DFT results

Formula; Space group; System; Theory; Result
BaSrIrGe; R3m; 193Ir Mössbauer spectrum; r2SCAN+rVV10; Ir IS vs. Ir metal 0.81 mm/s
Pd2CuAu2; C2/m; -; r2SCAN; "ε_2 at 0.5 eV excluding the intraband (Drude) term 61; ε_2 at 0.75 eV excluding the intraband (Drude) term 44; ε_2 at 1 eV excluding the intraband (Drude) term 36; ε_2 at 1.25 eV excluding the intraband (Drude) term 27; ε_2 at 1.5 eV excluding the intraband (Drude) term 22; ε_2 at 2 eV excluding the intraband (Drude) term 16"
Ni2Pt6Ge; C2/m; -; r2SCAN; density of electronic states at ε_F 0.73 per eV per atom
Cu2MnO5; C2/m; -; r2SCAN+U; "average partial charge on copper by Bader partitioning 1.27 e; average partial charge on manganese by Bader partitioning 2.04 e; average partial charge on oxygen by Bader partitioning -0.92 e"
NaAuO2; Cmcm; -; r2SCAN; "ratio of bulk modulus to shear modulus 2.83; compressional wave velocity 3.22 km s⁻¹; transverse sound velocity 1.58 km s⁻¹; v_m 1.77 km s⁻¹; T_Debye 215 K; minimum lattice thermal conductivity 0.59 W m-1 K-1"
C13H13BrO3; Cc; -; r2SCAN+rVV10; "principal component of the electric field gradient at the bromine site 73.1 ×10²¹ V/m²; (V_xx − V_yy)/V_zz at the Br site 0.05; absolute value of the nuclear quadrupole coupling constant of bromine 545 MHz; highest NQR transition frequency for Br 273 MHz"
Ti5AuSn3; Ima2; -; r2SCAN; "NN Ti–Au separation 2.63 Å; NN Ti–Sn separation 2.75 Å; shortest Ti–Ti bond length 2.75 Å"
Ni4Rh4Cu; I4/mmm; -; r2SCAN; formation energy per atom 0.0 eV atom⁻¹